Simulation summary

r2SCAN gives Se(Fe) (site 1 of 2) in hexagonal BaFeO3 (1 out of 6) a lattice constant a of 5.673 Å, a lattice constant c of 13.85 Å, a mean distance from the doped site to its 6 nearest neighbours of 1.955 Å and a change in volume per atom of 3.105 %. HSE06 gives a slab model of the (100) surface of AgNiZn4 (~13 Å thick ({001} of the parent tetragonal lattice), outermost Zn replaced by Cu) a calculated band gap of 0.00 eV. r2SCAN gives Pt(Pd) (site 4 of 5) in CuMnPd14 [P4/mmm] (1 out of 28) a lattice constant a of 5.491 Å, a lattice constant c of 7.817 Å, a mean distance from the doped site to its 12 nearest neighbours of 2.729 Å and a change in volume per atom of 0.051 %. r2SCAN gives the AsCuGeSe (11-20) surface [R3m] (5.9 Å thick film) a mean distance to the nearest neighbour of 2.374 Å, a distance between the film's outermost nuclei of 4.443 Å and a shortest distance between two atoms of 2.340 Å. As measured, AlMn (τ, P4/mmm) has an ordered moment of 1.94 μB (for Mn). r2SCAN gives AlMn [Pmma] a density of states within about 0.4 eV of the Fermi level of 0.538 states/eV per atom, a spin polarisation near the Fermi level of -37.39 % and a largest spin moment on one atom of 2.987 μB. r2SCAN predicts that V(Se)[0] (site 1 of 5) in Ge7Se7SnTe [Pmm2] (32-atom supercell, referenced to the pure elements) (remark: doubtful: the cell's symmetry or starting geometry may have kept it from a lower structure) has a formation energy of 2.90 eV. r2SCAN+D3(BJ)-ATM predicts that the O4TaTi (010) surface [P2/c] (11.3 Å thick film) has a largest spin moment on one atom of 0.723 μB. SCAN+rVV10 gives Mo substituting for Mn (site 1 of 2) in MgMn5O8 [I-4m2] (1 in 10) (remark: not the ground state) a net spin moment of the cell of 41 μB and a largest spin moment on one atom of 4.464 μB. MACE-MPA-0 (machine-learned potential) predicts that Ni3Pt [P6_3/mmc] has an elastic constant C44 of 61.29 GPa, a Poisson's ratio (Hill average) of 0.338, a longitudinal speed of sound in a polycrystal of 4.928 km/s, a transverse speed of sound in a polycrystal of 2.440 km/s and an elastic Debye temperature of 354.1 K. AM05 predicts that As substituting for P (site 2 of 2) in ZrP [R3m] (1 in 14) (remark: doubtful: it includes the strain energy of another functional's geometry) has a substitution energy of 0.79 eV. HSE06 gives Al2As6BIn3 [Cm] a calculated band gap of 0.53 eV. r2SCAN gives the Au5Ga2Ge2 (110) surface [C2/m] (10.5 Å thick film) a density of states within about 0.2 eV of the Fermi level of 0.323 states/eV per atom. MVS predicts that Br2K2ORb2 [I4/mmm] (remark: doubtful) has a hole mass (harmonic mean over directions) of 1.826 m_e. rVV10 predicts that a two-dimensional crystal of At3Sb [R-3] (3L) has an ionization potential of 5.77 eV. PET-OMat-S (machine-learned potential) gives Ag3Ni2O6Pt [C2/m] a volume of 12.7 Å³/atom. N12 gives the FeGaZr4 (110) surface [P4/mcc] (4.6 Å thick film) a calculated band gap of 0.00 eV.